Within r²SCAN, AlB2-type MnB2(11-23) surface is found to have a WF of 4.7 eV. Measurements on MnB2 (P6/mmm) find a work function of 4.14 eV (thermionic constant term, thermionic emission).